DFT-r2SCAN run on NbWSiP (Imm2) finished: formation enthalpy = -0.6 eV per atom
PET-OMAD-S (machine-learned potential) run on tetragonal In3MgBa (I4mm, no. 107) finished: V/N = 29 Å3/atom
AM05 run on monoclinic Zn2HgCdS4 (Cm, no. 8) finished: electron band mass = 0.12 m_0
PBEsol+D3 run on trigonal In2Mg2S3Te2 (P-3m1, no. 164) finished: electron band mass = 0.31 m_0
DFT-PBEsol run on trigonal Cd2BeSe3 (P3m1, no. 156) finished: electron band mass = 0.10 m_0
SOGGA run on cubic BiNa2Cs (Fm-3m, no. 225) finished: lowest zone-centre optic mode frequency (negative when imaginary) = 53.42 1/cm
TM run on AlCu (P6/mmm), -1.2% uniaxial strain along [1-100] finished: average DOS within approximately ±0.2 eV of the Fermi level = 0.304 states/eV per atom, energy relative to the unstrained structure = 0.909 meV/atom, tension-positive uniaxial stress = -1.416 GPa
DFT-PBEsol run on monoclinic PdNiCo4Fe6 (C2/m, no. 12) finished: net magnetic moment μ = 2.0 μB/atom
DFT-PBEsol run on trigonal Al2Ga3La (P-3m1, no. 164) finished: electrical resistivity at 300 K = 17 μΩ·cm
Stillinger-Weber (force field) run on rhombohedral Zn4HgSe2Te3 (R3m, no. 160), +1.2% [11-20] uniaxial strain finished: lowest zone-centre optic mode frequency (negative when imaginary) = 28.92 1/cm
DFT-PBEsol run on hexagonal HfTa2B6 (P6/mmm, no. 191), cell parameters taken from Ta2NbB6 finished: ab-plane electron-phonon resistivity at 300 K = 6.616 μΩ·cm, phonon-limited resistivity along the c axis at 300 K = 6.349 μΩ·cm, electron-phonon coupling constant λ = 0.435, electron mean free path λ (300 K) = 13.04 nm
DFT-PBEsol run on trigonal Al2BP2As (P3m1, no. 156), -0.5% isotropic strain within the (10-10) plane finished: lowest zone-centre optic mode frequency (negative when imaginary) = 84.48 1/cm, average κL at 300 K = 39.95 W/(m·K), in-plane (⊥ c) lattice thermal conductivity at 300 K = 43.89 W/(m·K), lattice thermal conductivity parallel to c (300 K) = 32.08 W/(m·K), mean phonon thermal conductivity κph at 300 K, excluding phonon-isotope scattering = 40.20 W/(m·K)
rSCAN run on cubic CdCu4Ca (F-43m, no. 216), cell parameters taken from CaCu4In finished: computed band gap Eg = 0.0 eV
r2SCAN+D4 run on rhombohedral Sr2KO6I (R-3, no. 148) finished: formation enthalpy = -2.0 eV per atom
DFT-r2SCAN run on monoclinic Al2Ga4N4SbP (Cm, no. 8) finished: average DOS within approximately ±0.4 eV of the Fermi level = 0.072 states/eV per atom
DFT-PBEsol run on tetragonal SnAuCu (I4/mmm, no. 139), +4.5% [110] uniaxial strain finished: V/N = 18 Å3/atom
MACE-MPA-0 (machine-learned potential) run on VMnIn2 (F-43m) (remark: without LO-TO splitting) finished: highest-frequency Γ mode without LO–TO splitting = 164 1/cm
DFT-PBEsol run on hexagonal CaBaOS (P63mc, no. 186) finished: VRH shear modulus G = 18.91 GPa, VRH Young's modulus = 50.66 GPa, elastic modulus C11 = 77.27 GPa, elastic modulus C12 = 41.14 GPa, elastic modulus C13 = 43.26 GPa
evGW@r2SCAN run on rhombohedral Al2Ga2P3Sb (R3m, no. 160), [0001]–[1-100] shear strain: +2.25% finished: computed band gap Eg = 1.3 eV
DFT-HSE06 run on CaNi2InZn2 (P-3m1), on the lattice of CaNi2AgZn2 (remark: without LO-TO splitting) finished: highest-frequency Γ mode without LO–TO splitting = 219 1/cm
SOGGA run on hexagonal ScRbS2 (P63/mmc, no. 194) (remark: without LO-TO splitting) finished: highest-frequency Γ mode without LO–TO splitting = 365 1/cm
DFT-r2SCAN run on trigonal Al4In2N3P3 (P3m1, no. 156) finished: V/N = 17 Å3/atom
DFT (LDA) run on rhombohedral Zr2BTe (R-3m, no. 166) finished: V/N = 19 Å3/atom
DFT (LDA) run on L12 Ir3Ti, -1% isotropic strain within the (001) plane finished: average DOS within approximately ±0.2 eV of the Fermi level = 0.627 states/eV per atom, average Fermi velocity = 5.230 10⁵ m/s, energy relative to the unstrained structure = 4.239 meV/atom, avg. in-plane stress (+ = tension) = -5.031 GPa